Calculated properties

PBEsol run on As2O5Si [Cmc2_1, No. 36] finished: hole effective mass (harmonic mean over directions) = 4.195 m0
r2SCAN run on LiAgTa2S6 [R3] finished: hole effective mass (harmonic mean over directions) = 0.926 m0
r2SCAN+D3(BJ) run on AsP7S12 [P1, No. 1] finished: hole effective mass (harmonic mean over directions) = 1.404 m0, highest Gamma-point phonon wavenumber of the calculated cell = 509.1 cm^-1, ΔH_mix relative to As2S3 (P21/c) and P2S3 (P21/c) = -0.772 meV atom⁻¹
r2SCAN run on Ca2SbI [R-3m] finished: hole effective mass (harmonic mean over directions) = 0.537 m0, modulus of rigidity (Hill average) = 15.96 GPa, Young's modulus (Voigt–Reuss–Hill average) = 40.11 GPa, C11 = 55.17 GPa, C12 = 18.12 GPa
r2SCAN+D3(BJ) run on LiZnH3 [R-3c] finished: hole effective mass (harmonic mean over directions) = 2.438 m0, highest Gamma-point phonon wavenumber of the calculated cell = 1716 cm^-1
r2SCAN+rVV10 run on AgAlS4Sn [I-4, No. 82] finished: hole effective mass (harmonic mean over directions) = 1.789 m0
PBEsol run on ORb6Te2 [Fm-3m, No. 225] finished: hole effective mass (harmonic mean over directions) = 0.585 m0, modulus of rigidity (Hill average) = 8.70 GPa, Young's modulus (Voigt–Reuss–Hill average) = 21.33 GPa, C11 = 25.12 GPa, C12 = 6.93 GPa
MS2 run on HScSe [P-6m2, No. 187] finished: hole effective mass (harmonic mean over directions) = 0.151 m0
LDA run on CsSSbTe [R3m, No. 160] finished: hole effective mass (harmonic mean over directions) = 0.493 m0, modulus of rigidity (Hill average) = 19.84 GPa, Young's modulus (Voigt–Reuss–Hill average) = 50.68 GPa, C11 = 62.51 GPa, C12 = 20.05 GPa
HSE06 run on Br2Cl3Cs2ISn2 [Amm2, No. 38] finished: hole effective mass (harmonic mean over directions) = 0.179 m0
vdW-DF run on SSc4Se3Te2 [R3m, No. 160] finished: hole effective mass (harmonic mean over directions) = 0.442 m0
MVS run on CsF6LiSn [P312, No. 149] (remark: doubtful) finished: hole effective mass (harmonic mean over directions) = 3.242 m0
PBEsol run on AlGa3In3P7 [R3m, No. 160] finished: hole effective mass (harmonic mean over directions) = 0.237 m0
HISS run on PbSn4Te5 [R-3m, No. 166] (remark: doubtful) finished: hole effective mass (harmonic mean over directions) = 0.047 m0
r2SCAN+D3(BJ) run on HfS6TiZr [Cm, No. 8] finished: hole effective mass (harmonic mean over directions) = 0.714 m0
r2SCAN run on Cs3Rb5Se4 [Pm] (remark: doubtful) finished: hole effective mass (harmonic mean over directions) = 1.855 m0